1. LaSc2NO2 (P-3m1): DFT-HSE06 formation energy -2.7 eV/atom
2. intermetallic MgYCu2 (P63/mmc): DFT (LDA) formation energy -0.2 eV/atom
3. intermetallic MgScIrNi (F-43m): RPA@r2SCAN formation energy -0.6 eV/atom
4. AgRhS2 (silver rhodium sulfide) (R-3m): RPA@r2SCAN formation energy -0.5 eV/atom